Compound  Space group  System  Functional  Largest B–ligand distance in the first coordination shell [Å]  ΔV/V_0 [%]
AlB2N3  Cm  at 5 GPa  r2SCAN+rVV10  1.477  -2.540